Calculated properties

At the DFT (PBEsol) level, a neutral Sn-on-Ge antisite in La2Cu2GeSn [P-6m2] (24-atom cell) shows a density of electronic states g(E) within roughly 0.4 eV on either side of the Fermi level of 0.516 states/eV per atom.
At the hybrid DFT (HSE06) level, neutral V_Si in orthorhombic ZrNiSi [#62] (calculated in a cell of 24 atoms) shows a density of electronic states g(E) within roughly 0.4 eV on either side of the Fermi level of 0.367 states/eV per atom.
At the DFT (r2SCAN) level, cubic TiV2 [#227] shows a density of electronic states g(E) within roughly 0.4 eV on either side of the Fermi level of 2.232 states/eV per atom.
According to hybrid DFT (HSE06), Ag_Mg in rhombohedral SrMg2Cu2Sn2 [#166] (1 in every 8 substituted) has a density of electronic states g(E) within roughly 0.4 eV on either side of the Fermi level of 0.173 states/eV per atom.
At the r²SCAN+SOC level, Ta_Hf in hexagonal HfRh3Ge2 [#194] (1 in every 6 substituted) shows a density of electronic states g(E) within roughly 0.4 eV on either side of the Fermi level of 0.323 states/eV per atom.
At the vdW-DF3-opt1 level, neutral V_Ti in hexagonal ScTi3 [#194] (calculated in a cell of 24 atoms) shows a density of electronic states g(E) within roughly 0.4 eV on either side of the Fermi level of 1.421 states/eV per atom.
According to DFT (PBEsol), Zn_Al in 211 MAX phase Ta2AlC (1 in every 8 substituted) has a density of electronic states g(E) within roughly 0.4 eV on either side of the Fermi level of 0.318 states/eV per atom.
According to DFT (r2SCAN), tetragonal Co4PtNi15 [#123] has a density of electronic states g(E) within roughly 0.4 eV on either side of the Fermi level of 1.083 states/eV per atom, a spin polarization ratio near the Fermi energy of -72.71 %, an arithmetic mean of the Voigt and Reuss shear moduli of 101.8 GPa, an E_Hill of 264.1 GPa, a single-crystal elastic constant C11 of 306.2 GPa and a single-crystal elastic constant C12 of 154.2 GPa.
According to HISS, Li_Cu (site 1 of 4) in monoclinic Mg3Cu8In [#8] (1 in every 24 substituted) has a density of electronic states g(E) within roughly 0.4 eV on either side of the Fermi level of 0.316 states/eV per atom.
According to DFT (PBEsol), monoclinic FePd3Ag [#12] (remark: doubtful: the cells may differ in a second way, such as a distortion that only some of them made, so their differences needn't come from the stated change) has a density of electronic states g(E) within roughly 0.4 eV on either side of the Fermi level of 0.769 states/eV per atom, a spin polarization ratio near the Fermi energy of -29.18 % and a maximum atom-resolved spin moment of 2.961 Bohr magnetons.
According to DFT (r2SCAN), neutral V_Ga in cubic LaScGa2 [#225] (calculated in a cell of 32 atoms) has a density of electronic states g(E) within roughly 0.4 eV on either side of the Fermi level of 0.591 states/eV per atom.
According to DFT (PBEsol), monoclinic ordered In1.5Ga0.5SbBi [#5] has a density of electronic states g(E) within roughly 0.4 eV on either side of the Fermi level of 0.076 states/eV per atom and a ΔE_mix vs. I-42d In2SbBi and I-42d Ga2SbBi of 4.278 meV atom⁻¹.